monoclinic HfO2 (space group P21/c), nearest-neighbor V(Hf)–H(i) pair, net magnetization 0 μB (q = +1), 1 μB (q = 0), metastable geometry for q = 0
functional: HISS + one-dimensional multiphonon theory with HSE06 coupling
remark: a lower electronic state was found; the carrier changes its orbital on the way; one vibration describes it poorly; the host also self-traps holes; such values missed their lab check badly, and real capture can be far faster
hole capture cross-section σ_p at 300 K via direct multiphonon emission, defect charge q = 0 before capture: 2.6e-15 cm²

low quartz (SiO2), nearest-neighbor S(O)–H(i) pair, net magnetization 1 μB (q = 0), 0 μB (q = -1), metastable geometry for q = -1
functional: r²SCAN + one-dimensional multiphonon theory with HSE06 coupling
remark: one charge is never the lowest (negative U); one vibration describes it poorly; near or past the s-wave limit, so it only shows fast capture; such values missed their lab check badly, and real capture can be far faster
σ_n (direct multiphonon, 300 K, q = 0): 2.3e-13 cm²

ordered Hf0.5Zr0.5O2 (space group Pc), nearest-neighbor W(Hf)–H(i) pair, net magnetization 2 μB (q = -1), 1 μB (q = -2), metastable geometry for q = -1
functional: r²SCAN + one-dimensional multiphonon theory with HSE06 coupling
remark: such values missed their lab check badly, and real capture can be far faster
σ_n (direct multiphonon, 300 K, q = -1): 1.3e-16 cm²